Calculated properties

double perovskite Cs₂CuSbBr₆, temperature: 300, carriers: electrons, doping: 19 by r²SCAN => polar phonon's effective energy 16 meV, longitudinal modulus, as AMSET was given it 43 GPa